Computed values

HSE predicts that N on Si's site in beta-Si3N4 in P63/m (charge 0, spin 1/2, about C1 symmetry, nucleus: N with 1 N at 1.41 Å and 2 Si at 1.79 to 1.82 Å, 1.41 Å from the atom with the most spin) has a smallest-magnitude principal value of the ¹⁴N hyperfine tensor of -2.43 MHz, a ¹⁴N HFC principal value Aii (second largest in magnitude) of -2.96 MHz, a principal ¹⁴N hyperfine coupling constant of largest magnitude of 21.1 MHz and a core contribution to A_iso(¹⁴N) of -6.97 MHz.